Formula & Space group & System & Method & Remark & Result \\
\hline
Lu-Cu compound LuCu2 & Imma, orthorhombic & (100)-oriented single crystal, current in the (100) plane at 90° to [010], completely diffuse boundary scattering at the surfaces & r²SCAN + a Boltzmann size-effect model & not checked against measurements; its bulk resistivity comes from a calculation that missed its lab check & 295 K resistivity of a 5 nm-thick film 44.6 micro-ohm cm; 295 K resistivity of a 10 nm-thick film 35.6 micro-ohm cm; 295 K resistivity of a 20 nm-thick film 30.8 micro-ohm cm \\
CoPtO2 delafossite & - & (10-10)-oriented single crystal, current in the (10-10) plane at 90° to [-12-10], completely diffuse boundary scattering at the surfaces & r²SCAN + a Boltzmann size-effect model & not checked against measurements; its bulk resistivity comes from a calculation that missed its lab check & 295 K resistivity of a 5 nm-thick film 34600 micro-ohm cm; 295 K resistivity of a 10 nm-thick film 22600 micro-ohm cm; 295 K resistivity of a 20 nm-thick film 15600 micro-ohm cm \\
HfAu3 & Pmmn & averaged over orientations, single crystal with fully diffuse surfaces, with the a axis shorter than b & r²SCAN with spin–orbit coupling + a Boltzmann size-effect model & not checked against measurements; its bulk resistivity comes from a calculation that missed its lab check & 295 K resistivity of a 5 nm-thick film 43.7 micro-ohm cm; 295 K resistivity of a 10 nm-thick film 35.0 micro-ohm cm; 295 K resistivity of a 20 nm-thick film 30.6 micro-ohm cm; 295 K resistivity of a 50 nm-thick film 28.1 micro-ohm cm \\
niobium boride (Nb3B4) & Immm, orthorhombic & (100)-oriented single crystal, current in the (100) plane at 90° to [010], completely diffuse boundary scattering at the surfaces & r²SCAN + a Boltzmann size-effect model & not checked against measurements; its bulk resistivity comes from a calculation that missed its lab check & 295 K resistivity of a 5 nm-thick film 23.5 micro-ohm cm; 295 K resistivity of a 10 nm-thick film 17.5 micro-ohm cm; 295 K resistivity of a 20 nm-thick film 14.3 micro-ohm cm \\